MACE-MPA-0+D3(BJ) (machine-learned potential) predicts that the W(i) (q = 0) defect in monoclinic ordered WS1.5Se0.5 [Pc] (pure-element reservoirs, 48-atom supercell) has a formation energy of 2.96 eV.
PET-OMat-S (machine-learned potential) predicts that a neutral Al vacancy in ScInAl [P-6m2] (36-atom cell, from the pure elements) has a formation energy of 0.60 eV.